Calculated properties

| crystal | space group | case | experiment | theory | result |
|---|---|---|---|---|---|
| MnS | P63/mmc | - | MnS (α, Fm-3m): ordered moment 5 μB (for Mn, 4.2 K) | LDA (VWN) | largest atomic spin magnetic moment 2.705 μB |
| Zn$_{3}$S$_{2}$Se | P3m1 | P = 3 GPa | - | PBE | volume 20.5 Å³ per atom |
| lithium metaarsenate | R$\bar{3}$c | - | - | LDA | frequency of the lowest Γ-point optical mode (negative values denote imaginary frequencies) -121.4 cm⁻¹ |
| vanadium diselenide | - | two-dimensional crystal, using the MoSe$_{2}$ cell parameters | - | HSE06 | largest atomic spin magnetic moment 1.296 μB |